Calculated properties

formula; space group; case; theory; remark; result
ZrVNb2N4; Pmm2; with the lattice vectors of ZrTaNb2N4; hybrid DFT (HSE06); -; calculated band gap 0.0 eV
La2ZrScGe2; Immm; pressurized to 8 GPa; PET-OMAD-S (machine-learned potential); without LO-TO splitting; top optical phonon 266 cm⁻¹
YIr2GeP; I4mm; -; DFT (r2SCAN); -; "density 11.61 g/cm³; mean distance to the nearest neighbour 2.509 Å; lattice constant a 4.040 Å; lattice constant c 10.12 Å; mean distance from the Ir site to its 4 nearest neighbours 2.427 Å"
rock-salt AlP; Fm-3m; -; HISS; -; "density of states within about 0.2 eV of the Fermi level 0.210 states/eV per atom; mean Fermi velocity 6.800 10⁵ m/s"
Ba3Lu2S6; I4/mmm; -; r2SCAN-L; -; volume 29 Å³ per atom
Al2HfN2; C2/m; -; optB86b-vdW; -; density of states within about 0.4 eV of the Fermi level 0.288 states/eV per atom
Ti4AuSiC2; P-6m2; -; DFT (PBEsol); -; volume 13 Å³ per atom
AgNi4Sn; F-43m; -; hybrid DFT (HSE06); -; calculated band gap 0.0 eV
Be2Sn2P3As; C2; biaxial ε∥ = -1.2%, (001) plane; DFT (PBEsol); doubtful; "mean electronic relative permittivity 11.82; long-wavelength refractive index (mean over directions) 3.438"
Pt2CuAl; P4/mbm; with the lattice vectors of Pt2PdAl; DFT (r2SCAN); -; calculated band gap 0.0 eV
Ni9InSb2; P-3m1; -; AM05; doubtful: it includes the strain energy of another functional's geometry; energy of mixing from Ni3In and Ni3Sb in the Pm-3m structure -34.96 meV/atom
NbOs3; Pm-3m; -; DFT (PBEsol); -; volume 15 Å³ per atom